Simulation summary

When O3-type NaCrS2 is calculated with MACE-MPA-0 (machine-learned potential), the bulk modulus is 65 GPa. When ordered Ta0.5Nb0.5P (Pmm2, no. 25) is calculated with DFT-PBEsol, the transverse speed of sound in a polycrystal is 3.796 km/s and the elastic Debye temperature is 502.4 K. When Pt6GeTa (P4/mmm, no. 123) (at 1.5 GPa) is calculated with DFT-PBE, the density of states within about 0.2 eV of the Fermi level is 0.585 states/eV per atom. When CoAl3 (Pm-3m, no. 221) is calculated with EAM (force field), the longitudinal speed of sound in a polycrystal is 5.539 km/s, the transverse speed of sound in a polycrystal is 2.879 km/s and the elastic Debye temperature is 394.6 K. We ran DFT-PBEsol on ZrGeSi2O8 (I-4, no. 82) and found that its computed smallest direct gap is 2.417 eV. When HfTiS4 (I-4m2) (+1.5% biaxial strain in the (100) plane) is calculated with DFT (r2SCAN), the lattice constant c is 10.91 Å, the density is 4.390 g/cm³, the mean distance to the nearest neighbour is 2.435 Å, the shortest distance from S to its first shell of neighbours is 2.386 Å, the longest distance from S to its first shell of neighbours is 2.531 Å and the strain normal to the (100) plane is -0.674 %. When a 2D form of ordered W0.5Mo0.5O3 is calculated with DFT-PBE, the lattice constant a is 3.737 Å, the lattice constant b is 3.776 Å, the mean distance to the nearest neighbour is 1.805 Å, the height between the outermost atoms is 6.482 Å, the shortest distance from Mo to its first shell of neighbours is 1.673 Å and the longest distance from Mo to its first shell of neighbours is 1.673 Å. When PbRu3O8 (Cmmm, no. 65) (-1.5% biaxial strain in the (001) plane, other dimensions held) is calculated with GFN1-xTB (tight binding), the energy relative to the unstrained cell is 2.789 meV/atom and the mean in-plane stress, positive in tension is -3.438 GPa. When TiZnTe4 (P2/m, no. 10) is calculated with DFT (LDA) (remark: doubtful: it includes the strain energy of another functional's geometry), the formation energy is -0.28 eV per atom. We ran PET-MAD-S 1.6 (machine-learned potential) on PdAuAg2 (Pmm2, no. 25) (-3% biaxial strain in the (001) plane, other dimensions held) and found that its energy relative to the unstrained cell is 26.81 meV/atom and its mean in-plane stress, positive in tension is -9.238 GPa. We ran rigid-ion Morse (force field) on ordered Mg0.5Zn0.5O (Cm, no. 8) (-2% biaxial strain in the (001) plane) and found that its energy relative to the unstrained cell is 5.123 meV/atom and its mean in-plane stress, positive in tension is -3.571 GPa. When a 2D form of GeBiInTe4 is calculated with HSE06@PBE (remark: doubtful), the ionization potential is 5.49 eV.